We ran DD-PBE0 on HSE06 geometries on an Ir atom occupying a Ti lattice site (Ir_Ti) in rutile titanium dioxide (charge +2, spin 3/2, about D2h symmetry, nucleus: Ti with 6 O at 1.86 to 2.06 Å, 3.06 Å from the atom with the most spin, mean of 2 alike) (remark: hardly checked against measurements for such a metal) and found that its ⁴⁷Ti isotropic hyperfine coupling constant is -3.72 MHz and its axial component of the ⁴⁷Ti hyperfine tensor, (A∥ − a_iso)/2 is -0.69 MHz.
When Ca on Zr's site next to Ti on Zr's site in monoclinic ZrO2 (P21/c) (charge -1, spin 1/2, about C1 symmetry, nucleus: Ti with 6 O at 1.84 to 2.15 Å, part of the defect, 2.83 Å from the atom with the most spin) is calculated with PBEsol on HSE06 geometries (remark: transition-metal guests' couplings missed their lab check; this charge is never the stable one), the ⁴⁷Ti isotropic hyperfine coupling constant is 1.64 MHz and the axial component of the ⁴⁷Ti hyperfine tensor, (A∥ − a_iso)/2 is -0.22 MHz.